| crystal | space group | case | method | remark | result |
|---|---|---|---|---|---|
| LaNi4Si (lanthanum nickel silicide) | #65 | axes c < a < b | r2SCAN meta-GGA | - | lattice parameter a 5.212 Å; unit-cell parameter b 8.228 Å; lattice constant c 3.954 Å |
| bare W(110) | - | reaction BuCHCH2 → C6H11* + H* (by C-H scission; BuCHCH2 = 1-hexene), 1.13 nm² cell | RPBE//r²SCAN+rVV10 | not checked against measurements | reaction energy from the separated reactants to the adsorbed products -0.77 eV |
| IGZO (InGaZnO4) | #10 | Li-Ga pair (Li_Zn–Ga_Zn), with its cations ordered, in its lowest form at each charge | DD-r²SCAN | not checked against measurements | defect relaxation volume for q = 0 -4.5 Å³; dE_f/dε for biaxial strain in the (001) plane, tension positive, q = 0 40 meV/%; ∂E_form/∂ε for [100] uniaxial loading with free lateral relaxation, tensile strain positive, charge 0 15 meV/% |
| OH adsorbed on Co(0001) | - | 0.85 nm² cell | rev-vdW-DF2 | - | Φ at 1.2 adsorbates per nm² 4.67 eV; Bader net charge per adsorbed species (mean) at 1.2/nm² -0.57 e; Φ at 4.7 adsorbates per nm² 3.30 eV; Bader net charge per adsorbed species (mean) at 4.7/nm² -0.60 e; Φ at 7.1 adsorbates per nm² 3.27 eV; Bader net charge per adsorbed species (mean) at 7.1/nm² -0.59 e |
| the gas-phase dissociative ionization e⁻ + SiF(NMe2)2 → Si(NMe2)2 + F⁺ + 2 e⁻ | - | - | PBE0-D3(BJ)//ωB97X-D3(BJ) | not checked against measurements | thermodynamic threshold energy at 0 K 22.10 eV |
| 4H-SiC | P6_3mc, hexagonal | Mn incorporated on the C sublattice, 4H polytype, quasi-cubic (k) C site, charge +2, 3 unpaired electrons, Mn relaxed off the site, like an interstitial beside a vacancy | HSE06 (partly with r²SCAN force constants) + T-matrix | not checked against measurements; the defect's scattering is probably a little low; a weak resonance can come from the cell's size; leaves out scattering by the defect's spin or reorientation; from a small supercell, whose images affect the defect strongly | resonance frequency for phonon scattering 4.1 THz |
| the reaction Al(N(CH3)2)Br2* → AlBr2* + N(CH3)2* on Al-terminated Al3Ti(110) | - | - | rev-vdW-DF2 | this method puts whole depositions too far uphill | reaction energy for separately adsorbed reactants and products 0.25 eV |
| bare Ru(0001) slab | - | reaction HfI4 → HfI3* + I* at a full inhibitor layer of aniline (bound by aniline → C6H6N* + ½ H2; 1.9 per nm²), less one molecule per cell,, 1.57 nm² cell | r²SCAN+rVV10 | other bonds change too | Bader net atomic charge of the reacting Ru at the saddle point 0.00 e; Bader net atomic charge of the reacting Hf at the saddle point 1.68 e; Bader net atomic charge of the reacting I at the saddle point -0.37 e |
| 52.2°-misoriented bicrystal of CsCl-type RuAl with Ru replaced by Al at the asymmetric Σ75 (3 -4 0)/(2 -11 10) interface | - | lowest arrangement found, 5.99 antisite atoms per nm² | PBEsol + Landauer transport | the same calculation in r2SCAN missed its lab check on pure metals' clean boundaries; a lower structure may exist; may depend on the cell's size; may not be converged | specific resistance 2.62 fΩ m²; average reflection probability R for electrons incident from the (3 -4 0) grain 78.1 %; average reflection probability R for electrons incident from the (2 -11 10) grain 78.2 %; areal Landauer conductance 0.2982 ×10¹⁵ S/m² |
| pyrrole adsorbed on fluorinated α-Al2O3(0001), with 15.3 bridging F per nm² | - | coverage 0.73 per nm², intact | r²SCAN+rVV10 | - | q_ads (Bader, net) 0.04 e; vacuum level shift ΔE_vac due to adsorption 0.00 eV |
| Si-substituted GaAs (F-43m, 3.7% Si occupancy on the Ga site, 8.1×10²⁰ cm⁻³) | - | periodic array of neutral dopants, at the undoped r2SCAN lattice, no spin-orbit coupling | r2SCAN meta-GGA | the same calculation in HSE06 missed its lab check; the sampled k-points may miss some valleys | blue shift of the absorption edge of the undoped host at the same electron concentration in jellium 0.814 eV; electron effective mass from the plasma frequency (undoped host in jellium, same n) 0.204 m_0; unscreened ωp of the jellium-compensated pristine host at equal electron concentration 2.35 eV |
| bare Mo(110) slab | - | reaction Mo(NMe2)4 → C8H23MoN4* + H* (by C-H scission; Mo(NMe2)4 = tetrakis(dimethylamido)molybdenum) at a full inhibitor layer of acetylacetone (enol) (bound by Hacac → C5H7O2* + ½ H2; 3.3 per nm²), less one molecule per cell,, 1.54 nm² cell, gas at 10 Pa | transition-state theory on optB88-vdW//r²SCAN+rVV10 | not checked against measurements; an unconfirmed saddle; assumes that the H is carried off; with estimated vibrations | log10(net TOF / s⁻¹) at 150 °C, without competing reactions -3.7; log10(net TOF / s⁻¹) at 250 °C, without competing reactions -4.0; log10(net TOF / s⁻¹) at 350 °C, without competing reactions -4.2 |